First-principles data

Calculations on the (11$\bar{2}$0) surface plane of rhombohedral Al$_4$InP$_3$Sb$_2$ [R3m, #160] (4.1 Å film) with WC yield an electron affinity of 3.53 eV. With HSE, we obtain for the (100) surface plane of monoclinic O$_3$SrTc [C2/m, #12] (12.2 Å film) an electron affinity of 2.49 eV. With GGA-PBEsol, we obtain for the (110) surface plane of delta-AlLiO$_2$ (9.6 Å film) an electron affinity of 2.07 eV. With r²SCAN+D4, we obtain for the (11-20) surface of In3GaPAs3 [P3m1] (4.2 Å film) an electron affinity of 3.57 eV. With HSE, we obtain for the (101) surface plane of tetragonal ordered PbSe$_{0.5}$Te$_{0.5}$ [P4/nmm, #129] (8.4 Å film) an electron affinity of 3.68 eV. With HISS, we obtain for the (100) surface plane of tetragonal Cl$_2$Fr$_4$O [I4/mmm, #139] (14.5 Å film) an electron affinity of 1.32 eV. Calculations on the (11-20) surface of RbLiGeF6 [P312] (5.2 Å film) with r²SCAN yield an electron affinity of 2.22 eV. With GGA-PBEsol, we obtain for the (010) surface plane of orthorhombic I$_3$K$_2$Rb [Immm, #71] (10.7 Å film) an electron affinity of 1.71 eV. Calculations on a nanosheet of Pt$_3$S$_4$SeTe with HISS (remark: doubtful) yield an electron affinity of 3.67 eV. With GGA-PBEsol, we obtain for the (100) surface of InAlSe2 [P-1] (14.8 Å film) an electron affinity of 3.91 eV. With r²SCAN, we obtain for a nanosheet of γ-BrH$_4$N [P4/nmm, #129] (2 layers) an electron affinity of 2.39 eV. Calculations on the (001) surface plane of monoclinic SScSe [C2/m, #12] (15.1 Å film) with HSE yield an electron affinity of 4.02 eV. With r²SCAN+D3(BJ), we obtain for a nanosheet of monoclinic Mo$_2$SSe$_2$Te [Cm, #8] (4 layers) (remark: doubtful) an electron affinity of 4.17 eV. Calculations on the (11$\bar{2}$0) surface plane of rhombohedral BaF$_6$Ti [R$\bar{3}$m, #166] (7.4 Å film) with GGA-PBEsol yield an electron affinity of 4.37 eV. Calculations on a nanosheet of monoclinic Br$_3$CaTl [P2$_1$/m, #11] (2 layers) with r²SCAN yield an electron affinity of 2.36 eV. Calculations on a neutral missing S atom (next to 1 Cr and 2 In) in a sheet of CrInS$_3$ (20-atom cell) with r²SCAN+rVV10 (remark: doubtful) yield an electron affinity of 5.48 eV. Calculations on the (100) surface plane of orthorhombic CdMg$_2$Se$_5$Zn$_2$ [Imm2, #44] (6.2 Å film) with N12 yield an electron affinity of 3.39 eV. With HSE, we obtain for the (010) surface plane of monoclinic AgCdInS$_3$ [Cm, #8] (4.1 Å film) an electron affinity of 3.66 eV. Calculations on a nanosheet of In$_2$Te$_5$(II) [C2/c, #15] (3 layers) with HSE12 yield an electron affinity of 3.99 eV. Calculations on the (11-20) surface of Mg2Pb3S4Se [R-3m] (6.0 Å film) with HSEsol yield an electron affinity of 4.27 eV. Calculations on the (100) surface of InGa4PAs4 [Imm2] (8.1 Å film) with PBEsol+D3(BJ) yield an electron affinity of 3.92 eV. Calculations on a nanosheet of rhombohedral I$_2$La$_2$Pb [R$\bar{3}$m, #166] (2 layers) with r²SCAN+D3(BJ) yield an electron affinity of 4.01 eV. With mTASK, we obtain for a nanosheet of hexagonal AsClSe [P6$_3$mc, #186] (1 layer) (remark: doubtful) an electron affinity of 4.71 eV. With TPSS, we obtain for a sheet of CdAt2 [P-3m1] (2 layers) an electron affinity of 3.90 eV. Calculations on the (110) surface of BeCN2 [I-42d] (13.6 Å film) with LDA yield an electron affinity of 2.41 eV. With r²SCAN, we obtain for a sheet of In2PbF4 [I4/mmm] (2 layers) an electron affinity of 3.46 eV. Calculations on the (0001) surface plane of rhombohedral GeNiO$_3$ [R$\bar{3}$, #148] (18.2 Å film) with HSE yield an electron affinity of 2.16 eV. Calculations on a nanosheet of monoclinic BiSb$_5$SeTe$_8$ [Cm, #8] (1 layer) with rVV10 (remark: doubtful) yield an electron affinity of 4.57 eV. With TASK, we obtain for the (11$\bar{2}$0) surface plane of trigonal GaIn$_2$PSb$_2$ [P3m1, #156] (4.4 Å film) an electron affinity of 3.19 eV. With WC, we obtain for a neutral missing Te atom (next to 3 Hf) in a sheet of Hf$_2$PtSe$_4$Te$_2$ (27-atom cell) (remark: doubtful) an electron affinity of 4.81 eV. Calculations on a neutral missing Se atom (site 2 of 3) in a sheet of Hf$_2$Pt$_2$S$_3$Se$_5$ (36-atom cell) with GGA-PBEsol (remark: doubtful) yield an electron affinity of 4.81 eV. With HSE, we obtain for the (100) surface plane of monoclinic AuCl$_2$K [C2/m, #12] (8.1 Å film) an electron affinity of 2.20 eV.